DFT results

With HSE06 on HSE06+D3(BJ) geometries, we obtain for an O atom (bonded to 1 H at 0.96 Å and 2 Hf at 2.09 to 2.26 Å; bonded to the added H; 1.3 Å into the amorphous HfO2 from the interface) at interstitial H (charge +1; 0.5 Å into the amorphous HfO2 from the interface) in a stack of HfO2 (amorphous) on WS2 (monolayer) (remark: one small model of the interface) an intrinsic-atomic-orbital (IAO) charge of O (ground state) of -0.77 e. Calculations on a C atom (in a molecule with no bond to the surface; bonded to 3 H and S) of intact adsorbed MeSO3H on OH/H-terminated Si(100)-(2×1) (one of each per dimer, all OH on the same side of the dimer row) (surface concentration Γ = 0.85 nm⁻²) with r²SCAN ΔSCF on r²SCAN+rVV10 geometries (remark: its lab check passed, but had no case like this; the surface is metastable, as it has a lower form; at best metastable, as a reacted form is lower) yield a core-level C 1s binding energy (from the vacuum level of the adsorbate-free surface, calibrated to one measured line) of 291.04 eV. With r2SCAN meta-GGA, we obtain for interstitial Au (Au(i)) diffusion in sapphire (aluminum(III) oxide) (path: the lowest for long-range travel, charge +1) (remark: not checked against measurements) a migration barrier of 1.24 eV, a migration volume (positive if pressure raises the barrier) of -0.1 Å³, a slope of the migration barrier with tensile biaxial strain in the (001) plane of -23 meV/%, a slope of the migration barrier with tensile strain under uniaxial stress along [100] (minimum over orientations) of -86 meV/% and a slope of the migration barrier with tensile strain under uniaxial stress along [100] (maximum over orientations) of 110 meV/%. Calculations on Ca(Zn) in ZnInGaO4 (IGZO) (#160) (ordered host, defect in charge state 0) with r²SCAN + T-matrix (remark: not checked against measurements; the real, disordered material conducts heat much less well) yield a lowest resonant phonon-scattering frequency (sharp or broad, from the scattering phase shifts) of 4.4 THz. With r²SCAN+rVV10//rev-vdW-DF2, we obtain for the dissociation of adsorbed Al(CH3)3 into adsorbed Al(CH3)2 and CH3 on the Al-terminated Ni2Al3(10-11) surface (remark: the same calculation in rev-vdW-DF2 missed its lab check; the saddle has no imaginary mode on a rigid slab) an activation barrier from the adsorbed reactant of 0.02 eV and an energy of the transition state relative to the gas-phase reactant of -1.29 eV. Calculations on polar orthorhombic (Pca21) ZrO2 with Sc on 12.5% of the cation sites and compensating vacancies on 3.12% of the O sites (coherently strained (001) film, 0% biaxial, disorder represented by one Zr28Sc4O62 quasirandom cell, single ferroelectric domain, 1-axis long, 3-axis parallel to the fluorite-referenced polarization) with r²SCAN+rVV10 yield a clamped-ion elastic constant C33 of 432 GPa. With r²SCAN+rVV10//rev-vdW-DF2, we obtain for the reaction RuCp2* → Ru(Cp)* + (Cp)* on Ru(0001) precovered with 3.8 CO per nm² (1.59 nm² cell) (remark: the same calculation in rev-vdW-DF2 missed its lab check on clean surfaces' barriers; any barrier to entering the layer is left out; the saddle is mainly another motion than the bond's breaking) an energy of the transition state relative to the gas-phase reactant of -0.42 eV. With HSE06 hybrid DFT, we obtain for the (Sn(Si) + F(O)) complex in quartz (silicon(IV) oxide) (#154) (total magnetization (μB): 1 for q = 0, 0 for q = -1, metastable minimum for q = -1) (remark: it has rearranged away from the named sites; such values missed their lab check) an emission width at 0 K (electron capture at charge 0) of 0.54 eV and an emission width at 0 K (hole capture at charge -1) of 0.55 eV. Calculations on interstitial As in InAlP2 (P-4m2) with HSE06 hybrid DFT (remark: a lower state may be missing; this method missed its lab check on levels) yield a zero phonon line (hole capture at charge 0) of 1.18 eV and a relaxation energy (hole capture at charge 0) of 0.93 eV. With r²SCAN+rVV10, we obtain for the reaction N2H4 → NHNH2* + H* (dissociative adsorption) on bare monoclinic ZrO2(-111) (1.33 nm² cell) (remark: charges from the smooth valence density) a Bader charge of the reacting Zr atom at the transition state of 2.60 e, a Bader charge of the reacting O atom at the transition state of -1.30 e, a Bader charge of the reacting N atom at the transition state of -0.93 e and a Bader charge of the reacting H atom at the transition state of 0.58 e. With rev-vdW-DF2, we obtain for H loss from cyclo[CH(CH2CH3)CH2CH2CH2CH2]* to the surface, giving cyclo[C(CH2CH3)CH2CH2CH2CH2]* + H*, on Rh(100) (remark: this method missed its lab check) an activation barrier from the adsorbed reactant of 0.66 eV and an energy of the transition state relative to the gas-phase reactant of -0.22 eV. With r2SCAN meta-GGA, we obtain for a Zn atom (bonded to 4 O; 3.88 Å from the defect) at an O vacancy holding one H (charge +1; as H on metal; the missing O was bonded to 1 In and 2 Ga; nearest metals Ga at 2.1 Å, In at 2.5 Å, Ga at 2.6 Å, Ga at 3.2 Å and Ga at 3.4 Å) in amorphous In-Ga-Zn oxide (In:Ga:Zn = 1:4:1) (remark: such values missed their lab check; a learned potential made the glass) a quadrupole coupling C_Q of ⁶⁷Zn of 28.6 MHz and a field-gradient asymmetry η of 0.47.